At the GGA-PBEsol level, gold substituting for palladium (AuPd) (13-fold site) in Zr3Pd2Zn intermetallic [P4mm] (1 in every 8 substituted) shows a substitutional energy of 0.28 eV.